Simulation summary

At the transition-state theory on rev-vdW-DF2//r²SCAN+rVV10 level, the reaction O-H* + GaI3 → O-GaI2* + HI (first ligand exchange) on hydroxylated β-Ga2O3(010) with 5.8 terminal and 5.8 bridging OH/nm² (1.37 nm² cell) (remark: r2SCAN+rVV10 missed its lab check on barriers; a lower path may exist) shows a log10 of the number of barrier crossings per second per free site from the gas at 1 Torr, 300 °C of -1.2, a log10 of the number of barrier crossings per second per free site from the gas at 1 Torr, 400 °C of -1.1, a log₁₀ of the first-order rate constant for reaction from the adsorbed state, in s⁻¹, at 100 °C of -5.9, a log₁₀ of the first-order rate constant for reaction from the adsorbed state, in s⁻¹, at 200 °C of -2.0, a log₁₀ of the first-order rate constant for reaction from the adsorbed state, in s⁻¹, at 300 °C of 0.6 and a log₁₀ of the first-order rate constant for reaction from the adsorbed state, in s⁻¹, at 400 °C of 2.4. At the transition-state theory on RPBE//r²SCAN+rVV10 level, the etch step (*NH)Si(CH3)3 + HCl(g) → *NH2 + SiCl(CH3)3(g) (HCl breaking the last Si-N back bond) on hydroxylated α-cristobalite SiO2(101) (4.9 OH/nm², single silanols) (1.63 nm² cell) (remark: r2SCAN+rVV10 missed its lab check on barriers; a higher saddle may lie on the way; the saddle covers only a later part of the step) shows a decadic logarithm of the barrier-crossing frequency per vacant site in s⁻¹ from the gas at 1 Torr and 25 °C of -12.6, a decadic logarithm of the barrier-crossing frequency per vacant site in s⁻¹ from the gas at 1 Torr and 250 °C of -6.6, a decadic logarithm of the barrier-crossing frequency per vacant site in s⁻¹ from the gas at 1 Torr and 600 °C of -3.3 and a base-10 logarithm of the first-order rate constant in s⁻¹ for reaction of the adsorbed reactant at 25 °C of -4.5. According to transition-state theory on r²SCAN+rVV10, the etch step (*N)2(*NH)Si(NH2) + HCl(g) → (*N)2(*NH)SiCl + NH3(g) (HCl replacing NH2) on amorphous Si3N4 functionalized with NH2 (4.3/nm²) and NH (4.3/nm²) (at the Si that starts bonded to N at 1.71, N at 1.71, N at 1.81 and N at 1.85 Å, whose 1.71 Å bond breaks, 1.16 nm² cell) (remark: this method missed its lab check on barriers; a higher saddle may lie on the way; its edge-sharing tetrahedra may be unusually reactive; one patch of a glass that a learned potential made; one site of one small amorphous model; the saddle covers only a later part of the step; the surface is metastable, as it has a lower form) has a decadic logarithm of the barrier-crossing frequency per vacant site in s⁻¹ from the gas at 1 Torr and 250 °C of -3.5 and a decadic logarithm of the barrier-crossing frequency per vacant site in s⁻¹ from the gas at 1 Torr and 600 °C of -1.2. According to transition-state theory on RPBE//r²SCAN+rVV10, the reaction Al(CH3)3(g) + NH2* → NH(Al(CH3)2)* + CH4(g) (exchange with a surface group; the two bonds swap partners) at a surface Al atom on otherwise clean AlN(10-10) (a neighbouring N bears H, 1.23 nm² cell) (remark: not checked against measurements) has a log10 of the number of barrier crossings per second per free site from the gas at 1 Torr, 1100 °C of -2.7, a log10 of the number of barrier crossings per second per free site from the gas at 1 Torr, 1350 °C of -2.4, a log10 of the number of barrier crossings per second per free site from the gas at 1 Torr, 1600 °C of -2.1, a log₁₀ of the first-order rate constant for reaction from the adsorbed state, in s⁻¹, at 1100 °C of 8.2, a log₁₀ of the first-order rate constant for reaction from the adsorbed state, in s⁻¹, at 1350 °C of 9.0 and a log₁₀ of the first-order rate constant for reaction from the adsorbed state, in s⁻¹, at 1600 °C of 9.6. At the transition-state theory on HSE06-D3(BJ)//r²SCAN+rVV10 level, the reaction H2O(g) → OH* + H* (dissociative adsorption; OH goes to the In atom and H to the N atom) at two bonded surface atoms (bare In and bare N) on unpassivated clean InN(11-20) surface (1.40 nm² cell) (remark: r2SCAN+rVV10 missed its lab check on barriers; a higher saddle may lie on the way) shows a log10 of the number of barrier crossings per second per free site from the gas at 1 Torr, 700 °C of 4.9, a log₁₀ of the first-order rate constant for reaction from the adsorbed state, in s⁻¹, at 400 °C of 7.1, a log₁₀ of the first-order rate constant for reaction from the adsorbed state, in s⁻¹, at 550 °C of 8.3 and a log₁₀ of the first-order rate constant for reaction from the adsorbed state, in s⁻¹, at 700 °C of 9.1. According to transition-state theory on HSE06-D3(BJ)//r²SCAN+rVV10, the reaction Si2H6(g) → SiH3* + SiH3* (dissociative adsorption) at two atoms of one trimer (bare As and bare As) on clean GaAs(111)B-2×2 (1.66 nm² cell) (remark: r2SCAN+rVV10 missed its lab check on barriers) has a log10 of the number of barrier crossings per second per free site from the gas at 1 Torr, 400 °C of -8.3, a log10 of the number of barrier crossings per second per free site from the gas at 1 Torr, 550 °C of -6.3, a log10 of the number of barrier crossings per second per free site from the gas at 1 Torr, 700 °C of -4.9, a log₁₀ of the first-order rate constant for reaction from the adsorbed state, in s⁻¹, at 400 °C of -2.2, a log₁₀ of the first-order rate constant for reaction from the adsorbed state, in s⁻¹, at 550 °C of 0.5 and a log₁₀ of the first-order rate constant for reaction from the adsorbed state, in s⁻¹, at 700 °C of 2.4. At the transition-state theory on rev-vdW-DF2//r²SCAN+rVV10 level, the reaction H2(g) + C2H5* → H* + C2H6(g) (exchange with a surface group; the molecule's H atom bonds to the surface group's C atom, and the rest of the molecule stays on the surface) at a surface Ga atom on otherwise clean GaN(10-10) surface (a neighbouring N bears H, 1.32 nm² cell) (remark: not checked against measurements) shows a log10 of the number of barrier crossings per second per free site from the gas at 1 Torr, 700 °C of -2.2, a log10 of the number of barrier crossings per second per free site from the gas at 1 Torr, 900 °C of -1.2 and a log10 of the number of barrier crossings per second per free site from the gas at 1 Torr, 1100 °C of -0.5. According to transition-state theory on HSE06-D3(BJ)//r²SCAN+rVV10, the reaction P(SiH3)3(g) → P(SiH3)2* + SiH3* (dissociative adsorption) at the two atoms of one dimer (bare Si and bare Si) on otherwise passivated Si(001)-(2×1):Cl surface (2.36 nm² cell) (remark: r2SCAN+rVV10 missed its lab check on barriers) has a log10 of the number of barrier crossings per second per free site from the gas at 1 Torr and 1000 °C of 3.8, a log10 of the first-order rate constant in s⁻¹ for barrier crossing from the adsorbed state at 400 °C of 10.0, a log10 of the first-order rate constant in s⁻¹ for barrier crossing from the adsorbed state at 600 °C of 10.6, a log10 of the first-order rate constant in s⁻¹ for barrier crossing from the adsorbed state at 800 °C of 10.9 and a log10 of the first-order rate constant in s⁻¹ for barrier crossing from the adsorbed state at 1000 °C of 11.2. At the transition-state theory on r²SCAN+rVV10 level, the reaction GeH3SiH3(g) + H* → SiH3* + GeH4(g) (exchange with a surface group; the molecule's Si atom gives one of its own H atoms to the leaving group, and takes the surface's) at a surface Ge atom on Ge(001)-2x1:H (2.56 nm² cell) (remark: not checked against measurements; a higher saddle may lie on the way; a lower path may exist) shows a log10 of the number of barrier crossings per second per free site from the gas at 1 Torr, 300 °C of -15.9, a log10 of the number of barrier crossings per second per free site from the gas at 1 Torr, 400 °C of -13.0, a log10 of the number of barrier crossings per second per free site from the gas at 1 Torr, 500 °C of -10.9, a log₁₀ of the first-order rate constant for reaction from the adsorbed state, in s⁻¹, at 300 °C of -7.6, a log₁₀ of the first-order rate constant for reaction from the adsorbed state, in s⁻¹, at 400 °C of -4.4 and a log₁₀ of the first-order rate constant for reaction from the adsorbed state, in s⁻¹, at 500 °C of -2.1. According to transition-state theory on RPBE//r²SCAN+rVV10, the reaction O-H* + GaMe3 → O-GaMe2* + CH4 (first ligand exchange) on wurtzite ZnO(10-10) with a hydroxylated surface: terminal OH 3.0 nm⁻², bridging OH 3.0 nm⁻², H2O 3.0 nm⁻² (1.34 nm² cell) (remark: r2SCAN+rVV10 missed its lab check on barriers) has a log10 of the number of barrier crossings per second per free site from the gas at 1 Torr, 100 °C of -10.0, a log10 of the number of barrier crossings per second per free site from the gas at 1 Torr, 200 °C of -7.9, a log10 of the number of barrier crossings per second per free site from the gas at 1 Torr, 300 °C of -6.4 and a log10 of the number of barrier crossings per second per free site from the gas at 1 Torr, 400 °C of -5.4. According to transition-state theory on ωB97M-V//r²SCAN+rVV10 with a CCSD(T) cluster correction, the reaction GeH3SiH3(g) + H* → GeH3* + SiH4(g) (exchange with a surface group; the two bonds swap partners) at a surface Sn atom next to Ge on Ge(001)-2x1:H (2.56 nm² cell) (remark: not checked against measurements) has a log10 of the number of barrier crossings per second per free site from the gas at 1 Torr, 300 °C of -12.7, a log10 of the number of barrier crossings per second per free site from the gas at 1 Torr, 400 °C of -10.5, a log10 of the number of barrier crossings per second per free site from the gas at 1 Torr, 500 °C of -8.8, a log₁₀ of the first-order rate constant for reaction from the adsorbed state, in s⁻¹, at 300 °C of -5.1, a log₁₀ of the first-order rate constant for reaction from the adsorbed state, in s⁻¹, at 400 °C of -2.5 and a log₁₀ of the first-order rate constant for reaction from the adsorbed state, in s⁻¹, at 500 °C of -0.5. According to transition-state theory on r²SCAN+rVV10, the reaction O-AlMe2* + H2O → O-AlMe(OH)* + CH4 (co-reactant's ligand exchange; following O-H* + AlMe3 → O-AlMe2* + CH4; the grafted Al is bonded to one O and one OH of the surface) on amorphous HfO2 surface with an OH density of 6.7 nm⁻² (1.19 nm² cell) (remark: this method missed its lab check on barriers; a higher saddle may lie on the way; one patch of a glass that a learned potential made; the barrier may be largely the molecule's release from another site) has a log10 of the number of barrier crossings per second per free site from the gas at 1 Torr, 100 °C of -0.8, a log10 of the number of barrier crossings per second per free site from the gas at 1 Torr, 200 °C of -0.3, a log10 of the number of barrier crossings per second per free site from the gas at 1 Torr, 300 °C of 0.0, a log10 of the number of barrier crossings per second per free site from the gas at 1 Torr, 400 °C of 0.3, a log₁₀ of the first-order rate constant for reaction from the adsorbed state, in s⁻¹, at 100 °C of 0.5 and a log₁₀ of the first-order rate constant for reaction from the adsorbed state, in s⁻¹, at 200 °C of 3.2. At the transition-state theory on HSE06-D3(BJ)//r²SCAN+rVV10 level, the ligand transfer F* + CCl4 → Cl* + CFCl3, which hands Cl to the added Al atom (originally bonded to 5 F) on α-AlF3(01-12) with one added AlF3 unit (1.92 nm² cell) (remark: r2SCAN+rVV10 missed its lab check on barriers; a higher saddle may lie on the way; the barrier may be largely the molecule's release from another site) shows a common logarithm of the reaction frequency per free site in s⁻¹ at 150 °C, gas supplied at 1 Torr of -8.6, a common logarithm of the reaction frequency per free site in s⁻¹ at 250 °C, gas supplied at 1 Torr of -6.6, a common logarithm of the reaction frequency per free site in s⁻¹ at 350 °C, gas supplied at 1 Torr of -5.1, a log10 of the first-order rate constant in s⁻¹ for reaction of the adsorbed reactant at 150 °C of -3.8, a log10 of the first-order rate constant in s⁻¹ for reaction of the adsorbed reactant at 250 °C of -0.6 and a log10 of the first-order rate constant in s⁻¹ for reaction of the adsorbed reactant at 350 °C of 1.7. At the transition-state theory on r²SCAN+rVV10 level, the ligand transfer Cl* + Zn(CH3)2 → CH3* + ZnCl(CH3), which hands CH3 to a top Cu atom (originally bonded to 3 Cl) on CuCl (110) surface (1.60 nm² cell) (remark: this method missed its lab check on barriers; a lower path may exist; the products lie above the transition state; the whole slab distorted, so it may not be the real surface) shows a common logarithm of the reaction frequency per free site in s⁻¹ at 150 °C, gas supplied at 1 Torr of 1.1, a common logarithm of the reaction frequency per free site in s⁻¹ at 250 °C, gas supplied at 1 Torr of 1.1, a common logarithm of the reaction frequency per free site in s⁻¹ at 350 °C, gas supplied at 1 Torr of 1.2, a log10 of the first-order rate constant in s⁻¹ for reaction of the adsorbed reactant at 150 °C of 3.7, a log10 of the first-order rate constant in s⁻¹ for reaction of the adsorbed reactant at 250 °C of 5.6 and a log10 of the first-order rate constant in s⁻¹ for reaction of the adsorbed reactant at 350 °C of 6.9. According to transition-state theory on HSE06-D3(BJ)//r²SCAN+rVV10, the reaction SiH3(g) + H* → SiH4(g) (abstraction by a radical) at a surface C atom on H-terminated diamond(110) (1.07 nm² cell) (remark: r2SCAN+rVV10 missed its lab check on barriers) has a log10 of the number of barrier crossings per second per free site from the gas at 1 Torr, 700 °C of 2.9, a log10 of the number of barrier crossings per second per free site from the gas at 1 Torr, 900 °C of 3.3 and a log10 of the number of barrier crossings per second per free site from the gas at 1 Torr, 1100 °C of 3.6. At the transition-state theory on RPBE//r²SCAN+rVV10 level, the etch step CH3Cl(g) → CH3 (on 1 P) + Cl (on 1 In) (CH3Cl breaking its C-Cl bond) on InP (110) surface, no adsorbates (1.47 nm² cell) (remark: not checked against measurements) shows a common logarithm of the reaction frequency per free site in s⁻¹ at 25 °C, gas supplied at 1 Torr of -10.7, a common logarithm of the reaction frequency per free site in s⁻¹ at 250 °C, gas supplied at 1 Torr of -5.3 and a common logarithm of the reaction frequency per free site in s⁻¹ at 600 °C, gas supplied at 1 Torr of -2.2. According to transition-state theory on RPBE//r²SCAN+rVV10, the reaction O-H* + TiCl4 → O-TiCl3* + HCl (first ligand exchange) on Si0.5Ge0.5(100) with OH-terminated Si and H-terminated Ge on every dimer, on alternate sides of the row (1.22 nm² cell) (remark: r2SCAN+rVV10 missed its lab check on barriers; one random arrangement of the alloy) has a log10 of the number of barrier crossings per second per free site from the gas at 1 Torr, 200 °C of -6.6, a log10 of the number of barrier crossings per second per free site from the gas at 1 Torr, 300 °C of -5.3 and a log10 of the number of barrier crossings per second per free site from the gas at 1 Torr, 400 °C of -4.3. According to transition-state theory on rev-vdW-DF2//r²SCAN+rVV10, the reaction AsH3(g) + CH3* → AsH2* + CH4(g) (exchange with a surface group; the molecule's H atom bonds to the surface group's C atom, and the rest of the molecule stays on the surface) at a surface Ga atom on otherwise clean GaSb(110) (a neighbouring Sb bears H, 1.58 nm² cell) (remark: not checked against measurements) has a log10 of the number of barrier crossings per second per free site from the gas at 1 Torr, 400 °C of -2.7, a log10 of the number of barrier crossings per second per free site from the gas at 1 Torr, 550 °C of -1.8, a log10 of the number of barrier crossings per second per free site from the gas at 1 Torr, 700 °C of -1.2, a log₁₀ of the first-order rate constant for reaction from the adsorbed state, in s⁻¹, at 400 °C of 4.1, a log₁₀ of the first-order rate constant for reaction from the adsorbed state, in s⁻¹, at 550 °C of 5.5 and a log₁₀ of the first-order rate constant for reaction from the adsorbed state, in s⁻¹, at 700 °C of 6.4. At the transition-state theory on HSE06-D3(BJ)//r²SCAN+rVV10 level, the reaction H2S(g) → SH* + H* (dissociative adsorption; SH goes to the In atom and H to the Sb atom) at two bonded surface atoms (bare In and bare Sb) on clean InSb(110) (1.80 nm² cell) (remark: r2SCAN+rVV10 missed its lab check on barriers) shows a log10 of the number of barrier crossings per second per free site from the gas at 1 Torr, 300 °C of -0.4, a log10 of the number of barrier crossings per second per free site from the gas at 1 Torr, 400 °C of 0.1, a log10 of the number of barrier crossings per second per free site from the gas at 1 Torr, 500 °C of 0.5, a log₁₀ of the first-order rate constant for reaction from the adsorbed state, in s⁻¹, at 300 °C of 3.4, a log₁₀ of the first-order rate constant for reaction from the adsorbed state, in s⁻¹, at 400 °C of 4.8 and a log₁₀ of the first-order rate constant for reaction from the adsorbed state, in s⁻¹, at 500 °C of 5.9. At the transition-state theory on RPBE//r²SCAN+rVV10 level, the reaction PH3(g) → PH2* + H* (dissociative adsorption; PH2 goes to the Ga atom and H to the N atom) at two bonded surface atoms (bare Ga and bare N) on unpassivated clean GaAs(110) surface (1.35 nm² cell) (remark: r2SCAN+rVV10 missed its lab check on barriers) shows a log10 of the number of barrier crossings per second per free site from the gas at 1 Torr, 400 °C of -2.8, a log10 of the number of barrier crossings per second per free site from the gas at 1 Torr, 550 °C of -1.7 and a log10 of the number of barrier crossings per second per free site from the gas at 1 Torr, 700 °C of -1.0. At the transition-state theory on HSE06-D3(BJ)//r²SCAN+rVV10 level, the reaction O-H* + AlCl3 → O-AlCl2* + HCl (first ligand exchange) on chlorinated α-Al2O3(0001) (5.1 nm⁻² terminal Cl, 5.1 nm⁻² bridging OH) (1.37 nm² cell) (remark: r2SCAN+rVV10 missed its lab check on barriers; a higher saddle may lie on the way) shows a log10 of the number of barrier crossings per second per free site from the gas at 1 Torr and 100 °C of -11.6, a log10 of the number of barrier crossings per second per free site from the gas at 1 Torr and 200 °C of -9.3, a log10 of the number of barrier crossings per second per free site from the gas at 1 Torr and 300 °C of -7.7, a log10 of the number of barrier crossings per second per free site from the gas at 1 Torr and 400 °C of -6.6, a log10 of the first-order rate constant in s⁻¹ for barrier crossing from the adsorbed state at 100 °C of -10.4 and a log10 of the first-order rate constant in s⁻¹ for barrier crossing from the adsorbed state at 200 °C of -5.8. At the transition-state theory on rev-vdW-DF2//r²SCAN+rVV10 level, the etch step SOCl2(g) → Cl (on 1 Zn) + SOCl (on 1 S) (SOCl2 breaking its S-Cl bond) on clean ZnS(110) in the B3 (zinc-blende) structure (1.22 nm² cell) (remark: not checked against measurements; the saddle may be that of another motion) shows a common logarithm of the reaction frequency per free site in s⁻¹ at 250 °C, gas supplied at 1 Torr of 4.2, a common logarithm of the reaction frequency per free site in s⁻¹ at 600 °C, gas supplied at 1 Torr of 3.1, a log10 of the first-order rate constant in s⁻¹ for reaction of the adsorbed reactant at 25 °C of 9.4, a log10 of the first-order rate constant in s⁻¹ for reaction of the adsorbed reactant at 250 °C of 10.9 and a log10 of the first-order rate constant in s⁻¹ for reaction of the adsorbed reactant at 600 °C of 11.7. At the transition-state theory on RPBE//r²SCAN+rVV10 level, the etch step Br2(g) → Br (on 1 O) + Br (on 1 Zr) (Br2 breaking its Br-Br bond) on adsorbate-free monoclinic ZrO2(-111) (1.33 nm² cell) (remark: not checked against measurements; a lower path may exist) shows a decadic logarithm of the barrier-crossing frequency per vacant site in s⁻¹ from the gas at 1 Torr and 600 °C of -1.5. At the transition-state theory on r²SCAN+rVV10 level, the reaction SiH2Cl2(g) + H* → SiH2Cl* + HCl(g) (exchange with a surface group; the two bonds swap partners) at a surface Si atom on H-covered 3C-SiC(001)(2×1) (1.52 nm² cell) (remark: not checked against measurements) shows a log10 of the number of barrier crossings per second per free site from the gas at 1 Torr, 1100 °C of -6.1, a log10 of the number of barrier crossings per second per free site from the gas at 1 Torr, 1350 °C of -4.7 and a log10 of the number of barrier crossings per second per free site from the gas at 1 Torr, 1600 °C of -3.6. At the transition-state theory on RPBE//r²SCAN+rVV10 level, the reaction TiCl4 → TiCl3* + Cl* (dissociative adsorption) on clean (111) surface of Au (1.16 nm² cell) (remark: r2SCAN+rVV10 missed its lab check on barriers) shows a log10 of the number of barrier crossings per second per free site from the gas at 1 Torr, 100 °C of -22.4, a log10 of the number of barrier crossings per second per free site from the gas at 1 Torr, 200 °C of -17.4, a log10 of the number of barrier crossings per second per free site from the gas at 1 Torr, 300 °C of -14.0 and a log10 of the number of barrier crossings per second per free site from the gas at 1 Torr, 400 °C of -11.7. According to transition-state theory on r²SCAN+rVV10, the reaction N-H* + SiH2Cl2 → N-SiH2Cl* + HCl (first ligand exchange) on TiN(111) capped by a complete NH layer occupying the next N layer's sites (0.93 nm² cell) (remark: this method missed its lab check on barriers) has a log10 of the number of barrier crossings per second per free site from the gas at 1 Torr, 100 °C of -1.8, a log10 of the number of barrier crossings per second per free site from the gas at 1 Torr, 200 °C of -1.2, a log10 of the number of barrier crossings per second per free site from the gas at 1 Torr, 300 °C of -0.8, a log10 of the number of barrier crossings per second per free site from the gas at 1 Torr, 400 °C of -0.5, a log₁₀ of the first-order rate constant for reaction from the adsorbed state, in s⁻¹, at 100 °C of 4.9 and a log₁₀ of the first-order rate constant for reaction from the adsorbed state, in s⁻¹, at 200 °C of 6.3. At the transition-state theory on r²SCAN+rVV10 level, the reaction O-AlMe2* + H2O → O-AlMe(OH)* + CH4 (co-reactant's ligand exchange; following O-H* + AlMe3 → O-AlMe2* + CH4; the grafted Al is bonded to one O and one OH of the surface) on hydroxylated hexagonal La2O3(0001), with 10.0 OH per nm² (1.20 nm² cell) (remark: this method missed its lab check on barriers; a higher saddle may lie on the way; the barrier may be largely the molecule's release from another site) shows a log10 of the number of barrier crossings per second per free site from the gas at 1 Torr, 200 °C of 1.2, a log10 of the number of barrier crossings per second per free site from the gas at 1 Torr, 300 °C of 1.3, a log10 of the number of barrier crossings per second per free site from the gas at 1 Torr, 400 °C of 1.4, a log₁₀ of the first-order rate constant for reaction from the adsorbed state, in s⁻¹, at 100 °C of -1.3, a log₁₀ of the first-order rate constant for reaction from the adsorbed state, in s⁻¹, at 200 °C of 1.7 and a log₁₀ of the first-order rate constant for reaction from the adsorbed state, in s⁻¹, at 300 °C of 3.7. According to transition-state theory on r²SCAN+rVV10, the ligand transfer F* + SiBr4 → Br* + SiFBr3, which hands Br to a top Li atom (originally bonded to 5 F) on LiF (100) surface (1.18 nm² cell) (remark: this method missed its lab check on barriers; the saddle may be that of another motion) has a common logarithm of the reaction frequency per free site in s⁻¹ at 150 °C, gas supplied at 1 Torr of -5.9, a common logarithm of the reaction frequency per free site in s⁻¹ at 250 °C, gas supplied at 1 Torr of -4.6, a common logarithm of the reaction frequency per free site in s⁻¹ at 350 °C, gas supplied at 1 Torr of -3.8, a log10 of the first-order rate constant in s⁻¹ for reaction of the adsorbed reactant at 150 °C of 1.3, a log10 of the first-order rate constant in s⁻¹ for reaction of the adsorbed reactant at 250 °C of 3.4 and a log10 of the first-order rate constant in s⁻¹ for reaction of the adsorbed reactant at 350 °C of 4.8.